Calculated properties

Cr2Pd2C (10-11) surface (R-3m, rhombohedral), 4.8-Å-thick slab by r2SCAN (remark: doubtful) => work function 4.40 eV
B1 TaC by HSE06 => calculated band gap 0.00 eV
Pb2CdSnTe4 (110) surface (P4mm, tetragonal), 15.8-Å-thick slab by PBEsol => surface energy 0.21 J/m2
B2 VRu, substitutional lanthanum impurity at the vanadium site (La(V)), 1/16 substitution by HSE12s => density of states within about 0.4 eV of the Fermi level 0.799 states/eV per atom
SrCuNiF6 (C2), (100) surface, 8.1 Å film by HISS => calculated band gap 5.59 eV
Ni3Al2 (Fdd2) by PBEsol => bulk modulus 179 GPa
Hf2Ni3CuAl2 (11-20) surface (P3m1, trigonal), 6.1-Å-thick slab by r2SCAN => calculated band gap 0.00 eV
Ba3Ga2Ge2 (Immm), Sn substituting for Ga, 1 in 10 by PBEsol => density of states within about 0.4 eV of the Fermi level 0.464 states/eV per atom
Y5Zn2Bi (I4/mcm, tetragonal), substitutional indium impurity at the zinc site (In(Zn)), 1/8 substitution by HSE06 (remark: doubtful: it includes the strain energy of another functional's geometry) => substitution energy -0.44 eV
Mg15Rh3CuHg2 (C2/m, monoclinic) by r2SCAN => density of states within about 0.4 eV of the Fermi level 0.413 states/eV per atom, highest zone-centre vibration of the computed cell 328.7 cm⁻¹, energy of mixing from Mg5RhCu and Mg5RhHg in the P4/mmm structure 2.904 meV/atom
PtTe (R-3m, rhombohedral), substitutional rhenium impurity at the platinum site (Re(Pt)), 1/14 substitution by LDA (remark: doubtful: it includes the strain energy of another functional's geometry) => substitution energy 1.93 eV
Sc2PtSn (P4/mmm, tetragonal) by r2SCAN => density of states within about 0.2 eV of the Fermi level 0.508 states/eV per atom, mean Fermi velocity 4.963 10⁵ m/s